At the GGA-PBEsol level, a neutral O vacancy (site 3 of 5) in Ni2VPO7 (space group Cm) (33-atom cell) shows a net spin magnetic moment per cell of 12 μB and a largest on-site spin moment of 1.556 μB.